Calculated properties

MnPtNi$_{4}$ (P2/m, #10) was studied in r²SCAN+rVV10, where its net magnetization equals 1.16 μB per atom.

Within DFT (LDA), MnRu$_{2}$As (Fm$\bar{3}$m, #225) is found to have a net magnetization of 0.98 μB per atom.